Calculated properties

Within DFT-r2SCAN, Ga₃Al₃Ni₄Ta₂ in I4/mmm (cell parameters taken from V₂Ni₄Al₃Ga₃) is found to have a density of states within about 0.4 eV of the Fermi level of 0.398 states/eV per atom.
ZnCaSi in Cmcm was studied in DFT-PBEsol, where its density of states within about 0.4 eV of the Fermi level equals 0.272 states/eV per atom.